Crystal & Symmetry & Functional & Transverse speed of sound in a polycrystal [km/s] & Elastic Debye temperature [K] \\
\hline
TiZr2N & Immm, No. 71 & DFT (PBEsol) & 3.379 & 441.6 \\